Compound; System; Method; Remark; Result
Mo(110)-(2×1) with 0.5 ML of O in threefold hollow sites; "C atom (in C12H30HfN3; bonded to 2 H, N and C; one of 6 alike) of reacted Hf(NEt2)4 (split into C12H30HfN3 (on O) and C4H10N (on Mo)), 0.55 nm⁻² coverage"; RPBE ΔSCF on r²SCAN+rVV10 geometries; "not checked against measurements; other products may be lower"; core-level C 1s binding-energy shift (relative to C bonded to 2 H, N and C in gaseous Hf(NEt2)4, a mean over 8 such atoms, after adding the adsorbate-free surface's work function) -0.17 eV
cleavage of the Si–Br bond in the Si(SiH3)3–Br cluster model of halogen-etched silicon by HF2⁻ in aqueous solution; no explicit water beyond the model, etchant concentration 1 mol·L⁻¹, associative mechanism; PBE0-D3(BJ)/SMD//B3LYP-D4; "this method missed its lab check; rough, as its top isn't a saddle; with so few waters the barrier may be far off"; "Gibbs energy barrier at 25 °C (largest rise from the reactants or any minimum reached first) 31.1 kJ/mol; log10 of the Eyring rate per bond in s⁻¹ (25 °C, 1 mol/L of etchant) 7.3"
B4 zinc oxide; rhenium on the zinc site (Re_Zn), total magnetization (μB): 2 for q = +3, 3 for q = +2; HISS; such barriers missed their lab check, and real ones can be far lower; classical capture barrier from the configuration-coordinate curves (hole capture at charge +2) 0.18 eV
amorphous In-Ga-O with In:Ga = 3:1; "O atom (bonded to 3 In and 1 Ga; 3.22 Å from the defect) at an O vacancy (charge +2; the missing O was bonded to 3 In and 1 Ga; nearest metals In at 2.1 Å, Ga at 2.4 Å, In at 2.5 Å, In at 2.7 Å and Ga at 3.3 Å)"; LAK on r²SCAN geometries; "such values missed their lab check; a learned potential made the glass"; quadrupole coupling C_Q of ¹⁷O -1.35 MHz
CaMgSi2O6 glass; reaction Ca-O + NH3 → Ca-NH2 + H-O of one molecule with one Ca-O bond, at one 2.31 Å bond picked for a low transition state and for a low product, with the attacked Ca bonded to 6 O, and the leaving O to 1 Si and 2 Ca at angles of 108° and 132° to the bond, with the molecule beside it, before it reacts; r²SCAN+rVV10; "a learned potential made the glass; other bonds change too"; "Bader charge of the attacked Ca 1.66 e; Bader charge of the leaving O -1.56 e; Bader charge of the molecule's N -1.38 e; Bader charge of the transferred H 0.52 e"
Ga2O3 in the amorphous phase; Ga atom (bonded to 6 O at 1.92 to 2.12 Å), quenched structure 7, no defects; DFT (r2SCAN); "such values missed their lab check; a learned potential made the glass"; "quadrupole coupling C_Q of ⁷¹Ga -17.8 MHz; field-gradient asymmetry η 0.52"
interstitial F in non-crystalline Ga-Zn oxide of metal ratio Ga:Zn = 1:2; site average; HISS + transition-state theory with r²SCAN prefactors; "a learned potential made the glass; not checked against measurements; a lower hop is often missed; one hop doesn't show how mobile it is"; "log10 of the lowest-barrier hop's rate per second (charge -1, F moves to another place, at 100 °C) 0.5; log10 of the lowest-barrier hop's rate per second (charge -1, F moves to another place, at 250 °C) 4.1; log10 of the lowest-barrier hop's rate per second (charge -1, F moves to another place, at 400 °C) 6.1"
AlAs (F-43m) with C on 3.12% of the Al sites (6.8×10²⁰ cm⁻³); periodic array of neutral dopants, at the undoped r2SCAN lattice; DFT (r2SCAN); not checked against measurements; "mean linear lattice strain if the cell were freed -0.452 %; linear lattice strain per dopant density -6.62 Å³; calculated change in the band gap from the dopants' lattice strain alone -0.020 eV"